Simulation summary

1. BaScSe2 (R-3m): r2SCAN+rVV10 plasma frequency 3.79 eV, rms Fermi velocity 5.35 ×10⁵ m/s, resistivity times mean free path 19.2 ×10⁻¹⁶ Ω m², lowest plasma frequency 3.63 eV, highest plasma frequency 3.86 eV, resistivity times mean free path along best axis 18.6 ×10⁻¹⁶ Ω m²
2. Mn6TaO12 (R-3): r2SCAN+U sizes of spin moments (with spin-orbit coupling, Mn) 3.31 μB, net spin moment (with spin-orbit coupling) 22.99 μB per formula unit
3. CaAg2Zn2 (I4/mmm): r2SCAN mean Bader charge (Ca) 1.43 e, mean Bader charge (Ag) -0.65 e, mean Bader charge (Zn) -0.06 e
4. Ag2Ga3Al6 (R-3m): r2SCAN absorption of a small sphere in water (400 to 700 nm) 3.7 μm²/μm³, absorption of a small sphere in water (700 to 1350 nm) 0.95 μm²/μm³
5. Rb2PaCl6 (P-3m1): r2SCAN+rVV10 nearest neighbours (Pa–Cl) 2.64 Å, nearest neighbours (Rb–Cl) 3.50 Å
6. ordered Hf0.5Zr1.5CTe (P3m1): r2SCAN unscreened plasma energy of free electrons 3.31 eV, least unscreened plasma energy over polarisations 2.88 eV, lowest plasmon 18.81 eV, sunlight absorbed by an opaque piece 50 %, daylight through a 10 nm film 39 %, width of hyperbolic range 0.00 eV
7. NaMn7O12 (Im-3): r2SCAN+U electrons per atom (filled shells, Mn 3d) 4.9, band centre from the Fermi level (filled shells, Mn 3d) -4.65 eV, electrons per atom (filled shells, O 2p) 5.0, band centre from the Fermi level (filled shells, O 2p) -4.17 eV
8. AgMgCr4Se8 (F-43m): r2SCAN magnetic moment 0.80 μB per atom